{"compound": "MoO2Br2* → MoO2Br* + Br* on Mo(110) already carrying 23.2 × 10¹⁴ B adatoms/cm²", "system": "supercell area of 1.12 nm²", "method": "rev-vdW-DF2", "transition-state Mo–Br bond length for the bond being broken [Å]": 2.50, "TS imaginary mode frequency with a frozen slab (absolute value) [cm⁻¹]": 46, "q_Bader(ads) at the TS [e]": 0.06, "ZPVE correction to the forward barrier height [eV]": -0.01}
{"compound": "elementary step Mo(HBr)(NH)Br2* → Mo(NH)Br2* + HBr* on the Mo/N termination of β-Mo2N(001)", "method": "rev-vdW-DF2", "remark": "the saddle has no imaginary mode on a rigid slab", "transition-state Mo–Br bond length for the bond being broken [Å]": 3.47, "q_Bader(ads) at the TS [e]": -0.87, "ZPVE correction to the forward barrier height [eV]": -0.06}